| compound | space group | theory | result |
|---|---|---|---|
| Pd2Au2MoTe5 | #147 | r²SCAN+rVV10 | crystal density 9.35 g/cm3; decomposition energy ΔE_d (compound minus competing phases) 70 meV per atom; cohesion energy 3.71 eV per atom; DOS at E_F 0.36 per eV per atom |
| YMo2N5 | #90 | r2SCAN meta-GGA | crystal density 4.50 g/cm3; decomposition energy ΔE_d (compound minus competing phases) 119 meV per atom; cohesion energy 5.66 eV per atom |